Mo3Pd in Pm-3n, on the lattice of Nb3Pd; HISS; DOS within ~0.2 eV of E_F: 0.840 states/eV per atom
BaIrSiO6 in P312, on the lattice of BaIrGeO6; r²SCAN; DOS within ~0.2 eV of E_F: 0.196 states/eV per atom; electron spin polarization in an energy window around E_F: 60.11 %; largest local spin magnetic moment μ_spin: 1.500 Bohr magnetons